compound; case; functional; remark; segregation energy from a substitutional site in bulk Mo (negative if bound) (most stable site) [eV]
Sn at the bcc Mo Σ17 (530)[001] symmetric tilt grain boundary; solute concentration at the boundary of 1 atom/0.87 nm²; r2SCAN meta-GGA; this method missed its lab check; -0.76
nickel at the coincidence-lattice interface of molybdenum (110) with the (0001) face of β-phase Si3N4; solute coverage 1 atom per 1.05 nm², 15:2 coincidence cell, 19.5° rotation, Si3N4 strained 3.6% and 1.5%; RPBE; "not checked against measurements; an idealized interface, with no sites tried inside the Si3N4"; -1.52
Al at the Mo(001)/TiN(001) coincidence interface; solute coverage 1 atom per 0.79 nm², 8:9 coincidence cell, 45° rotation, TiN strained -0.7% and -0.7%; RPBE; "not checked against measurements; an idealized interface, with no sites tried inside the TiN"; -0.93
P segregated to the coincidence interface between Mo(110) and Si-terminated 3C-SiC(111); solute coverage 1 atom per 0.84 nm², 6:5 coincidence cell, 19.5° rotation, SiC strained 2.3% and 0.2%; r2SCAN meta-GGA; "not checked against measurements; an idealized interface, with no sites tried inside the SiC"; -1.27